rev-vdW-DF2 predicts that the reaction Ru(PhEt)* + O* → Ru(cyclo[C(CH2CH2)CHCHCHCHCH])* + OH* on Ru(10-15) (PhEt: ethylbenzene) has a length of the breaking C-H bond in the transition state of 1.44 Å, a hydrogen-oxygen distance in the activated complex (bond being formed) of 1.29 Å, a magnitude of the imaginary frequency at the transition state in the rigid-slab approximation of 1454 1/cm, a q_Bader(ads) at the TS of -0.93 e and a zero-point vibrational energy correction to the forward reaction barrier of -0.12 eV.
rev-vdW-DF2 gives the reaction Mo(C6H6)(CO)3* → Mo(cyclo[CCHCHCHCHCH])(CO)3* + H* on Mo(110) (remark: it probably has a faster way to split) a length of the breaking C-H bond in the transition state of 1.61 Å, a magnitude of the imaginary frequency at the transition state in the rigid-slab approximation of 1098 1/cm, a q_Bader(ads) at the TS of -2.55 e and a zero-point vibrational energy correction to the forward reaction barrier of -0.28 eV.
rev-vdW-DF2 predicts that CH2CHCHC* dissociation to CHCHCHC* + H* at the (211) surface of rhodium has a length of the breaking C-H bond in the transition state of 1.50 Å, a magnitude of the imaginary frequency at the transition state in the rigid-slab approximation of 774 1/cm, a q_Bader(ads) at the TS of -0.50 e and a zero-point vibrational energy correction to the forward reaction barrier of -0.17 eV.